Computed values

According to r²SCAN on HSE06 geometries, the O$_{\mathrm{C}}$–Si$_{\mathrm{C}}$ complex in 4H-silicon carbide (4H polytype, charge +1, spin 1/2, on the hexagonal site of C and the quasi-cubic site of C, about Cs symmetry, nucleus: C with 4 Si at 1.87 to 1.88 Å, 1.87 Å from the atom with the most spin) (remark: this charge is never the stable one; in a test radical the isotropic part was over 25% off the all-electron value) has an isotropic HFCC for ¹³C of 13.0 MHz and a ¹³C anisotropic hyperfine parameter b (A∥ = a + 2b) of 3.72 MHz.

At the DD-PBE0 on HSE06 geometries level, the Fe$_{\mathrm{C}}$ defect in diamond (carbon) (charge +1, spin 1/2, about D2d symmetry, nucleus: C with 4 C at 1.51 to 1.55 Å, 2.56 Å from the atom with the most spin, mean of 8 alike) shows an isotropic HFCC for ¹³C of 4.59 MHz, a ¹³C anisotropic hyperfine parameter b (A∥ = a + 2b) of 1.37 MHz and a Voronoi atomic spin population ρ of 0.003 electrons.